First-principles data

Q: What does PET-MAD-S 1.6 (machine-learned potential) give for Ba2NbN3 in C2/c?
A: The V/N is 20.1 Å³/atom.

Task: estimate the EAM (force field) result for Ag8Au in I4/mmm.
Answer: V/N 17.0 Å³/atom

Task: estimate the HSE06 result for Mn5Te6 in R-3 (remark: doubtful: it relaxed to a cell whose proportions differ from the given one's by over 8%).
Answer: V/N 26.6 Å³/atom

Task: estimate the vdW-DF3-opt2 result for Li4OBr2 in Fmmm.
Answer: V/N 14.9 Å³/atom

Task: estimate the PBEsol result for Sr4As3PF4 in Cm (remark: doubtful: it relaxed to a cell whose proportions differ from the given one's by over 8%).
Answer: V/N 19.8 Å³/atom

Task: estimate the PET-OMAD-S (machine-learned potential) result for Hf4GeC2Bi in P-6m2.
Answer: V/N 16.6 Å³/atom

Task: estimate the MACE-MPA-0 (machine-learned potential) result for InGa2AlP2N2 in P2.
Answer: V/N 16.6 Å³/atom

Q: What does rev-vdW-DF2 give for HfH2S2 in C2/m?
A: The V/N is 19.7 Å³/atom.

Task: estimate the r2SCAN+D3(BJ) result for YHI2 in R3m.
Answer: V/N 26.6 Å³/atom

Task: estimate the r2SCAN result for TaNiRh in C2 (remark: doubtful).
Answer: V/N 14.1 Å³/atom

Q: What does r2SCAN give for CoPS in Pmn21?
A: The V/N is 13.5 Å³/atom.

Q: What does r2SCAN give for In5Zn2Hf4 in P2/m?
A: The V/N is 20.4 Å³/atom.

Task: estimate the PBEsol result for ThNpO2Se2 in Imma.
Answer: V/N 17.8 Å³/atom

Task: estimate the PET-OMAD-S (machine-learned potential) result for Ag2HgBr4 (silver tetrabromomercurate(II)) in Fmm2.
Answer: V/N 31.0 Å³/atom

Task: estimate the MACE-MPA-0 (machine-learned potential) result for TiAg2MgSe4 in I-4.
Answer: V/N 27.2 Å³/atom

Q: What does PET-OMAD-S+D3(BJ) (machine-learned potential) give for Sr3Ga2As4 in C2/c?
A: The V/N is 25.2 Å³/atom.

Q: What does PBEsol give for Ra2TeH2 in I4/mmm?
A: The V/N is 28.0 Å³/atom.

Task: estimate the r2SCAN result for AgNa2Cl3 in Immm.
Answer: V/N 21.6 Å³/atom

Task: estimate the PET-OMat-S (machine-learned potential) result for RhRuTaGe in I-4m2.
Answer: V/N 15.0 Å³/atom

Q: What does r2SCAN give for CuThAsO in P4/nmm?
A: The V/N is 16.6 Å³/atom.

Q: What does MS1 give for Mg2SeS in P-4m2?
A: The V/N is 24.6 Å³/atom.

Task: estimate the r2SCAN+D3(BJ) result for ZrHf3N in Pm-3m.
Answer: V/N 18.1 Å³/atom

Task: estimate the r2SCAN result for Ag2SiTe3 in P21/c.
Answer: V/N 29.6 Å³/atom

Task: estimate the PBEsol+D3(BJ) result for CaCuAuSiSe4 in C2 (remark: doubtful: it relaxed to a cell whose proportions differ from the given one's by over 8%).
Answer: V/N 21.2 Å³/atom